DFT results

When Sr₂Pd₂Ag (#15) is calculated with r2SCAN meta-GGA, the lowest optical phonon at the zone centre (negative if imaginary) is 61.31 cm⁻¹.